Task: estimate the PBE result for F substituting for O (site 3 of 3) in RuIr3O8 in Cmmm (6.25% F).
Answer: lattice parameter a 6.402 Å, b lattice parameter 6.475 Å, lattice parameter c 6.353 Å, avg. dopant–NN distance (3 neighbors) 2.106 Å and volumetric strain based on volume per atom 1.167 %